crystal	space group	case	functional	result
TiSi2	Cmcm, #63	vacancy-assisted Fe migration, on Ti's site, paired with a vacancy of Ti, axes a < c < b	r2SCAN meta-GGA	Bader charge on Fe at the saddle point -0.38 e; local magnetic moment on Fe in the transition state 1.44 μ_B; V_rel (saddle point) 7.5 Å^3; closest Fe-Si contact in the saddle-point configuration 2.18 Å; closest Fe-Ti contact in the saddle-point configuration 2.81 Å
TiSi	Pnma, #62	Fe(i)	r2SCAN meta-GGA	Fe Bader charge -0.91 e; local magnetic moment on Fe 0.84 μ_B; relaxation volume ΔV_rel 14.3 Å^3; nearest Fe–Ti separation 2.26 Å; nearest Fe–Si separation 2.29 Å